Computed values

MnN4Ti3 (space group Pm-3m) by the RPA on formation and cohesion (on r2SCAN's orbitals) → E_coh (RPA) 5.84 eV/atom